DFT results

We ran transition-state theory on PBE0-D3(BJ) on the gas-phase reaction BBr3 + H2O → BBr2(OH) + HBr (remark: not checked against measurements; the barrier from the reactants' complex may be much higher) and found that its base-10 logarithm of the per-molecule reaction rate in s⁻¹ at 200 °C and p(co-reactant) = 100 Pa is 0.6, its base-10 logarithm of the per-molecule reaction rate in s⁻¹ at 300 °C and p(co-reactant) = 100 Pa is 1.0 and its base-10 logarithm of the per-molecule reaction rate in s⁻¹ at 400 °C and p(co-reactant) = 100 Pa is 1.3.

We ran r2SCAN on r2SCAN+rVV10 geometries on the reaction Si-H + H2 → Si-H + H2 of one molecule with one Si-H bond in amorphous hydrogenated silicon with 10 at.% hydrogen content (simulated as H₁₂Si₁₀₈) (at a 1.5 Å bond chosen as representative, where the Si under attack has one H neighbor at 1.50 Å and three Si at 2.38, 2.39 and 2.41 Å, and the leaving H is bound to 1 Si) (remark: the same calculation in r2SCAN+rVV10 missed its lab check on reaction energies; a learned potential made the glass; some cells of the glass have a lower form; an exchange, so it measures only a rearrangement of the glass) and found that its ΔEr (free gas + empty glass → reacted glass + free gaseous byproduct, < 0 if favorable) is 0.00 eV.

When an O vacancy with 2 Al substituting for 2 neighboring Hf near the a-HfO₂/a-In₂O₃ interface (within non-crystalline HfO₂, 1.0 Å from interface no. 1) is calculated with TASK (remark: one site in one model; a metastable level in HSE06; the same calculation in HSE06 missed its lab check), the Fermi level above the amorphous In₂O₃ VBM at which charge states +2 and +1 have equal formation energy is 0.49 eV and the Fermi level above the amorphous In₂O₃ VBM at which charge states +1 and 0 have equal formation energy is 0.24 eV.

We ran HSE06 on r2SCAN geometries on an In atom (bonded to 5 O; to 6 O without the defect; 2.18 Å from the defect) at an O vacancy (charge +2; the missing O was bonded to 3 In and 1 Zn; nearest metals In at 2.1 Å, In at 2.2 Å, Zn at 2.3 Å, In at 2.7 Å and Zn at 3.2 Å) in amorphous indium zinc oxide with an atomic In:Zn ratio of 2:1 (remark: such values missed their lab check, which had only other elements; a learned potential made the glass; includes a lasting rearrangement of the glass) and found that its ¹¹⁵In NQCC (C_Q) is 253 MHz.